Calculated properties

Nb<sub>2</sub>CuO<sub>6</sub> in P2<sub>1</sub>/c by r²SCAN+U+rVV10 => largest atom-resolved magnetic moment 0.74 μ_B, saturation magnetisation μ_0M_s 0.00 T, energy of the lowest non-ferromagnetic order relative to the ferromagnetic state -2 meV per magnetic atom
OsSn<sub>16</sub>Ti<sub>7</sub>O<sub>48</sub> in Cmmm by HSE06 (remark: the magnetic order is undecided) => largest atom-resolved magnetic moment 1.03 μ_B, saturation magnetisation μ_0M_s 0.03 T
FeLiSb<sub>2</sub>O<sub>7</sub> in C222<sub>1</sub> by r²SCAN+U => largest atom-resolved magnetic moment 3.99 μ_B, saturation magnetisation μ_0M_s 0.00 T, energy of the lowest non-ferromagnetic order relative to the ferromagnetic state -82 meV per magnetic atom
Ta<sub>3</sub>GaAg<sub>3</sub>KO<sub>12</sub> in R-3m by r2SCAN => largest atom-resolved magnetic moment 0.23 μ_B, saturation magnetisation μ_0M_s 0.08 T, modulus of the electron spin polarization P(E<sub>F</sub>) 100 %, energy of the lowest non-ferromagnetic order relative to the ferromagnetic state 13 meV per magnetic atom
SnFeTa in F-43m by r2SCAN => largest atom-resolved magnetic moment 1.59 μ_B, saturation magnetisation μ_0M_s 0.22 T, modulus of the electron spin polarization P(E<sub>F</sub>) 100 %, energy of the lowest non-ferromagnetic order relative to the ferromagnetic state 18 meV per magnetic atom
GaPdRhMn in I-4m2 by r2SCAN => largest atom-resolved magnetic moment 3.97 μ_B, saturation magnetisation μ_0M_s 0.00 T, modulus of the electron spin polarization P(E<sub>F</sub>) 0.00 %, energy of the lowest non-ferromagnetic order relative to the ferromagnetic state -65 meV per magnetic atom
Mn<sub>4</sub>NaGe<sub>2</sub> in P4/nmm by r2SCAN => largest atom-resolved magnetic moment 3.63 μ_B, saturation magnetisation μ_0M_s 0.00 T, modulus of the electron spin polarization P(E<sub>F</sub>) 3 %, energy of the lowest non-ferromagnetic order relative to the ferromagnetic state -140 meV per magnetic atom
Mn<sub>15</sub>BaS<sub>16</sub> in Cm by r2SCAN => largest atom-resolved magnetic moment 4.18 μ_B, saturation magnetisation μ_0M_s 0.08 T, energy of the lowest non-ferromagnetic order relative to the ferromagnetic state -158 meV per magnetic atom
MnCu<sub>3</sub>S<sub>4</sub> in P-43m by r2SCAN (remark: the magnetic order is undecided) => largest atom-resolved magnetic moment 2.30 μ_B, saturation magnetisation μ_0M_s 0.00 T, energy of the lowest non-ferromagnetic order relative to the ferromagnetic state -4 meV per magnetic atom
Ti<sub>4</sub>Cu<sub>4</sub>La<sub>4</sub>Ba<sub>4</sub>O<sub>23</sub> in P4/mmm by r²SCAN+U => largest atom-resolved magnetic moment 0.54 μ_B, saturation magnetisation μ_0M_s 0.00 T, modulus of the electron spin polarization P(E<sub>F</sub>) 0.00 %, energy of the lowest non-ferromagnetic order relative to the ferromagnetic state -36.9 meV per magnetic atom
GaIn<sub>13</sub>MnMgLiAs<sub>16</sub> in C2 by r²SCAN+rVV10 => largest atom-resolved magnetic moment 4.00 μ_B, saturation magnetisation μ_0M_s 0.05 T, modulus of the electron spin polarization P(E<sub>F</sub>) 66 %, energy of the lowest non-ferromagnetic order relative to the ferromagnetic state 45 meV per magnetic atom
CdCm<sub>2</sub>Se<sub>4</sub> in Fd-3m by r²SCAN+rVV10 => largest atom-resolved magnetic moment 6.74 μ_B, saturation magnetisation μ_0M_s 0.00 T, energy of the lowest non-ferromagnetic order relative to the ferromagnetic state -9 meV per magnetic atom
Ti<sub>3</sub>AlO<sub>8</sub> in P-4m2 by r²SCAN+U (remark: the magnetic order is undecided) => largest atom-resolved magnetic moment 0.43 μ_B, saturation magnetisation μ_0M_s 0.09 T, modulus of the electron spin polarization P(E<sub>F</sub>) 96 %, energy of the lowest non-ferromagnetic order relative to the ferromagnetic state 0.0 meV per magnetic atom
Nb<sub>2</sub>Ta<sub>3</sub>O<sub>11</sub>ClF in Cmcm by r²SCAN+D4 (remark: the magnetic order is undecided) => largest atom-resolved magnetic moment 0.28 μ_B, saturation magnetisation μ_0M_s 0.03 T, modulus of the electron spin polarization P(E<sub>F</sub>) 39 %, energy of the lowest non-ferromagnetic order relative to the ferromagnetic state 0.0 meV per magnetic atom
Heusler Ni<sub>2</sub>LiGe in Fm-3m by r2SCAN (remark: the magnetic order is undecided) => largest atom-resolved magnetic moment 0.12 μ_B, saturation magnetisation μ_0M_s 0.06 T, modulus of the electron spin polarization P(E<sub>F</sub>) 22 %, energy of the lowest non-ferromagnetic order relative to the ferromagnetic state 0.0 meV per magnetic atom
Ba2CeNbN4 in P4mm by r2SCAN (remark: the magnetic order is undecided) => largest atom-resolved magnetic moment 0.44 μ_B, saturation magnetisation μ_0M_s 0.00 T, modulus of the electron spin polarization P(E<sub>F</sub>) 0.00 %, energy of the lowest non-ferromagnetic order relative to the ferromagnetic state -1.8 meV per magnetic atom
SrMnHf2S6 in C2/m by r2SCAN => largest atom-resolved magnetic moment 4.36 μ_B, saturation magnetisation μ_0M_s 0.00 T, energy of the lowest non-ferromagnetic order relative to the ferromagnetic state -1 meV per magnetic atom
Ti<sub>11</sub>FeO<sub>24</sub> in Immm by r²SCAN+U => largest atom-resolved magnetic moment 3.40 μ_B, saturation magnetisation μ_0M_s 0.00 T, energy of the lowest non-ferromagnetic order relative to the ferromagnetic state -21 meV per magnetic atom
AlFeMn<sub>2</sub> in Imm2 by r2SCAN => largest atom-resolved magnetic moment 3.22 μ_B, saturation magnetisation μ_0M_s 0.00 T, modulus of the electron spin polarization P(E<sub>F</sub>) 0.00 %, energy of the lowest non-ferromagnetic order relative to the ferromagnetic state -63 meV per magnetic atom
NiPt2 in P-3m1 by r2SCAN => largest atom-resolved magnetic moment 1.17 μ_B, saturation magnetisation μ_0M_s 0.00 T, modulus of the electron spin polarization P(E<sub>F</sub>) 0.00 %, energy of the lowest non-ferromagnetic order relative to the ferromagnetic state -43 meV per magnetic atom
La<sub>3</sub>BaSb<sub>3</sub> in R3c by r2SCAN (remark: the magnetic order is undecided) => largest atom-resolved magnetic moment 0.14 μ_B, saturation magnetisation μ_0M_s 0.05 T, modulus of the electron spin polarization P(E<sub>F</sub>) 1 %, energy of the lowest non-ferromagnetic order relative to the ferromagnetic state 1 meV per magnetic atom
Ba2AgRuO6 in Pmc21 by r2SCAN => largest atom-resolved magnetic moment 1.24 μ_B, saturation magnetisation μ_0M_s 0.00 T, modulus of the electron spin polarization P(E<sub>F</sub>) 0.00 %, energy of the lowest non-ferromagnetic order relative to the ferromagnetic state -30.9 meV per magnetic atom
Ag<sub>6</sub>As<sub>4</sub>O<sub>13</sub>F in Cm by r2SCAN (remark: the magnetic order is undecided) => largest atom-resolved magnetic moment 0.20 μ_B, saturation magnetisation μ_0M_s 0.03 T, modulus of the electron spin polarization P(E<sub>F</sub>) 74 %, energy of the lowest non-ferromagnetic order relative to the ferromagnetic state 2 meV per magnetic atom
PtRhNi<sub>2</sub> in P4/mmm by r2SCAN => largest atom-resolved magnetic moment 0.98 μ_B, saturation magnetisation μ_0M_s 0.71 T, modulus of the electron spin polarization P(E<sub>F</sub>) 64 %, energy of the lowest non-ferromagnetic order relative to the ferromagnetic state 23 meV per magnetic atom
Sc2V6O9 in C2/m by HSE06 => largest atom-resolved magnetic moment 2.13 μ_B, saturation magnetisation μ_0M_s 0.00 T, energy of the lowest non-ferromagnetic order relative to the ferromagnetic state -277 meV per magnetic atom
Ga<sub>7</sub>Ag<sub>6</sub>O<sub>14</sub> in R-3 by r2SCAN => largest atom-resolved magnetic moment 0.07 μ_B, saturation magnetisation μ_0M_s 0.03 T, modulus of the electron spin polarization P(E<sub>F</sub>) 13 %
Co4PtB3 in I4/mcm by r2SCAN => largest atom-resolved magnetic moment 1.43 μ_B, saturation magnetisation μ_0M_s 0.00 T, modulus of the electron spin polarization P(E<sub>F</sub>) 0.00 %, energy of the lowest non-ferromagnetic order relative to the ferromagnetic state -22.5 meV per magnetic atom
Pr<sub>8</sub>CoV<sub>3</sub>O<sub>32</sub>As<sub>4</sub> in I-42m by r2SCAN (remark: 4f moments left out) => largest atom-resolved magnetic moment 2.38 μ_B, saturation magnetisation μ_0M_s 0.07 T
NaCa<sub>7</sub>Ni<sub>15</sub>O<sub>40</sub>P in Pm by r²SCAN+U (remark: the magnetic order is undecided) => largest atom-resolved magnetic moment 1.58 μ_B, saturation magnetisation μ_0M_s 0.26 T, modulus of the electron spin polarization P(E<sub>F</sub>) 15 %, energy of the lowest non-ferromagnetic order relative to the ferromagnetic state -0.5 meV per magnetic atom
Ti<sub>8</sub>ScO<sub>6</sub> in P-3m1 by r2SCAN (remark: the magnetic order is undecided) => largest atom-resolved magnetic moment 0.78 μ_B, saturation magnetisation μ_0M_s 0.00 T, modulus of the electron spin polarization P(E<sub>F</sub>) 0.00 %
Co<sub>2</sub>VTi<sub>3</sub>O in Fd-3m by PBEsol (remark: the magnetic order is undecided) => largest atom-resolved magnetic moment 0.21 μ_B, saturation magnetisation μ_0M_s 0.11 T, modulus of the electron spin polarization P(E<sub>F</sub>) 17 %, energy of the lowest non-ferromagnetic order relative to the ferromagnetic state 2 meV per magnetic atom
Sr<sub>19</sub>O<sub>22</sub> in P4/mmm by r2SCAN (remark: the magnetic order is undecided) => largest atom-resolved magnetic moment 0.27 μ_B, saturation magnetisation μ_0M_s 0.03 T, modulus of the electron spin polarization P(E<sub>F</sub>) 100 %, energy of the lowest non-ferromagnetic order relative to the ferromagnetic state 0.0 meV per magnetic atom